Simulation summary

WAs2 (space group C2/m) by LDA (remark: doubtful: it includes the strain energy of another functional's geometry) → ΔEf -0.06 eV/atom
Rb2KCu3P2 (space group R-3m) by r²SCAN → ΔEf -0.37 eV/atom
L12 Pd3Sn (space group Pm-3m) by r²SCAN → ΔEf -0.51 eV/atom
TaPd2Zn (space group P4/mmm) by PET-OMat-S (machine-learned potential) → ΔEf -0.44 eV/atom